Simulation summary

formula & space group & method & result & expt. \\
\hline
orthorhombic MnCa4O5 & No. 59 & r²SCAN+U & formation energy from the elements -3.01 eV per atom & - \\
monoclinic Cr2ClF5 & No. 5 & r²SCAN+U & formation energy from the elements -2.70 eV per atom & - \\
cubic Ni16Nb6Si7 & No. 225 & DFT (r2SCAN) & formation energy from the elements -0.62 eV per atom & - \\
monoclinic Hg4YNaO4 & No. 15 & DFT (r2SCAN) & G-modulus 21 GPa; Young modulus 55 GPa & - \\
MnSb & F-43m & DFT (r2SCAN) & density 4.92 g/cm3; E_compound − E_competing phases 323 meV/atom; cohesive energy Ec 2.80 eV per atom; Fermi-level density of states 0.36 per eV per atom & MnSb (P63/mmc): density 6.9 g/cm³ \\
orthorhombic Tc2YNaO6 & No. 26 & DFT (r2SCAN) & maximum local moment m_max 1.42 μ_B; magnetisation μ0M 0.00 T; energy of the lowest non-ferromagnetic order relative to the ferromagnetic state -236 meV per magnetic atom & - \\
rhombohedral Mg4CaO5 & No. 166 & DFT (r2SCAN) & density 3.56 g/cm3; cohesive energy Ec 5.27 eV per atom & - \\
LiMgF3 & C2/m & r²SCAN0 & theoretical min. direct gap 11.32 eV; density 2.84 g/cm3; E_compound − E_competing phases 59 meV/atom & - \\